HSE06-D3(BJ)//r2SCAN+rVV10 with a ωB97M-V cluster correction predicts that the etch step (*O)2Si(OH)2 + H2O(g) + H2O(g) → (*O)Si(OH)3 + *OH + H2O(g) (H2O breaking the Si-O back bond, with a second H2O as the proton's relay; once the site has reacted with 1 H2O) on amorphous SiO₂ terminated with free OH groups at 1.4 per nm² (scission of the 1.63 Å bond at the Si with starting Si-O bonds of 1.61, 1.62, 1.63 and 1.63 Å, in-plane cell area 1.45 nm²) (remark: r2SCAN+rVV10 missed its lab check on barriers; a better way to the gas may need less; one patch of a glass that a learned potential made; one site of one small amorphous model; the barrier may be largely the molecule's release from another site; the surface is metastable, as it has a lower form) has a ΔE_overall (maximum of later-state minus earlier-state energy, incl. desorption) of 1.07 eV. PBEsol on r2SCAN geometries gives interstitially incorporated Na in amorphous GeSe (defect charge +1, EF at mid-gap, mean over cells (lowest-energy site in each)) (remark: not checked against measurements; a learned potential made the glass) a heat of solution relative to bulk Na of -1.70 eV and an E_sol (ref. free Na atom) of -2.85 eV. HSE06 on r2SCAN geometries predicts that an In atom (bonded to 6 O at 2.11 to 2.27 Å) (the lower in coupling of 2 such) in amorphous In-Zn oxide (In:Zn = 1:2) (defect-free, quenched sample 3) (remark: such values missed their lab check, which had only other elements; a learned potential made the glass; the sign means little, as η is near 1) has a ¹¹⁵In C_Q of 65 MHz. r2SCAN on HSE06 geometries gives a vacancy–Al defect pair (V_O–Al_La) in hexagonal La₂O₃ [P-3m1] (charge -1, spin 1/2, on the O site with 4 La at a mean 2.39 Å, about Cs symmetry, nucleus: La with 7 O at 2.36 to 2.83 Å, 3.79 Å from the atom with the most spin, mean of 2 alike) a net unpaired spin inside the atomic Voronoi polyhedron of 0.028 electrons. optB88-vdW on rev-vdW-DF2 geometries gives an ordered monolayer of the carboxylic acid C19H38O2 (R-COOH → RCOO* + ½ H2, R = octadecyl) on clean Pd(111) (5.09 × 10¹⁴ molecules/cm², 1 per cell) (remark: not checked against measurements; r2SCAN+rVV10's magnetism here may be an artefact; noisy by about 0.05 eV) a substrate work function before coating of 5.60 eV. CCSD(T)//ωB97X-D3(BJ) predicts that the gas-phase dissociative electron attachment e⁻ + AlMe3(py) → AlMe2(py)⁻ + CH3 (py: pyridine) (remark: not checked against measurements; a ground state's spin is unsure) has a thermochemical threshold Eth(0 K) of 2.75 eV. r²SCAN gives an interfacial N dangling bond backed by two Ga and one Al, with F added, in SiO₂ on the polar faces of Al₀.₂₅Ga₀.₇₅N (1.1 Å deep in Al₀.₂₅Ga₀.₇₅N, interface 2, N-face (000-1) Al₀.₂₅Ga₀.₇₅N/SiO₂) (remark: one site in one model; the site was built around H, so may be tight; a lower structure may be missing; the passivant doesn't stay bonded at the defect; the defect moves or rebonds away from this site; not checked against measurements) an energy of reaction for passivation, with the atomic chemical potential fixed by F₂ molecules and EF at the centre of the Al₀.₂₅Ga₀.₇₅N band gap (negative if energy is released) of -1.28 eV and a passivation reaction energy (negative if exothermic) from HF, releasing 1/2 H₂, Fermi level at mid-gap of Al₀.₂₅Ga₀.₇₅N of 1.54 eV. r2SCAN ΔSCF on r2SCAN+rVV10 geometries predicts that a Zr atom (bonded to 4 N, and to As of the surface) of intact adsorbed Zr(NMe2)4 on pristine GaAs (110) facet (surface coverage 0.74 nm⁻²) (remark: its lab check passed, but had no case like this; its calibration, in a metal, may not carry over; less sure, as electrons probably drifted into a level that the hole pulls down; less sure for a transition metal in a compound) has a Zr 3d5/2 binding energy (referenced to the vacuum level of the adsorbate-free surface, calibrated to one measured line) of 185.92 eV. PBEsol ΔSCF on r2SCAN+rVV10 geometries predicts that a C atom (bonded to 3 H and C; C-C 1.51 Å) of intact adsorbed Hf(NEtMe)4 on Ru(0001) surface with a 1/4 ML p(2×2) oxygen adlayer in hcp hollow sites (surface coverage 0.57 nm⁻²) (remark: not checked against measurements) has a core-level C 1s binding-energy shift (relative to C bonded to 3 H and C in gaseous Hf(NEtMe)4, after adding the adsorbate-free surface's work function) of -0.28 eV. RPBE predicts that a lone Cu adatom on 1.5% biaxially compressed Pt(111) (remark: not checked against measurements) has a surface migration energy by the hopping mechanism, easiest direction of 0.154 eV. r2SCAN on HSE06 geometries gives an Al–Al defect pair (Al_Ge–Al_Ge) in α-quartz GeO₂ [P3₁21] (charge -1, spin 1/2, about C1 symmetry, nucleus: Ge with 4 O at 1.71 to 1.76 Å, 3.97 Å from the atom with the most spin) (remark: the isotropic part lacks core polarization) an a_iso(⁷³Ge) of 2.49 MHz and a b(⁷³Ge) (hyperfine tensor with A∥ = a + 2b) of -0.08 MHz. RPBE//r2SCAN+rVV10 predicts that the ligand transfer Cl* + Ga(CH3)3 → CH3* + GaCl(CH3)2, which hands CH3 to a top Cu atom (originally bonded to 3 Cl) on CuCl(110) (1.60 nm² cell) (remark: not checked against measurements; other bonds change too; the whole slab distorted, so it may not be the real surface) has an energy of the adsorbed products relative to the separated reactants, before desorption of 0.63 eV.